DFT results

DFT-PBE run on Ba1 Fe2 S4 [#182] finished: largest spin moment on one atom = 2.974 μB
DFT-PBE run on Cu2P2O7 (cupric pyrophosphate) [#5], using the Cu2V2O7 cell parameters finished: largest spin moment on one atom = 0.579 μB
PBE+U run on Eu3Al2As4 [C2/c] finished: largest spin moment on one atom = 6.740 μB
rev-vdW-DF2 run on ordered MnSe0.25Te0.75 [#25], applied [100]–[001] shear of +5.4% finished: largest spin moment on one atom = 3.563 μB, energy relative to the unstrained cell = 2.838 meV/atom, shear stress = 0.673 GPa
DFT-HSE06 run on NbVO4 [I41md] finished: largest spin moment on one atom = 1.465 μB
PBE+U run on Fe1 K1 O3 Sr1 [#64] finished: largest spin moment on one atom = 4.110 μB
DFT-HSE06 run on MnSe (manganese(II) selenide) [#166] finished: largest spin moment on one atom = 4.456 μB
PBE+U run on Fe2 Li5 Mn5 O12 [#5] finished: largest spin moment on one atom = 4.390 μB
DFT-r2SCAN run on Ba4 O9 V2 [#176] finished: largest spin moment on one atom = 0.000 μB
DFT-PBEsol run on Ce1 H6 Sr1 [#166], applied [0001]–[1-100] shear of +2.25% finished: largest spin moment on one atom = 0.147 μB, energy relative to the unstrained cell = 0.615 meV/atom, shear stress = 0.883 GPa
optB86b-vdW+U run on H2MnO2 [C2/m] finished: largest spin moment on one atom = 4.652 μB [experiment: H2MnO2 (trigonal, P-3m1): ordered moment = 4.9 μB (for Mn, 4.2 K)]
DFT-r2SCAN run on F2 K2 O5 V2 [#15] finished: largest spin moment on one atom = 0.000 μB